Computed values

monoclinic CuGeSiP3(010) surface (space group Cm, no. 8) by LDA → surface energy per unit area 0.98 J/m²
hexagonal Ca3SbBO3(10-12) surface (space group P63/mmc, no. 194) by r²SCAN → surface energy per unit area 0.98 J/m²
orthorhombic Mg7SiN6(011) surface (space group Ibam, no. 72) by r²SCAN → surface energy per unit area 1.64 J/m²
tetragonal BeAg2GeSe4(110) surface (space group I-4, no. 82) by r²SCAN → surface energy per unit area 0.55 J/m²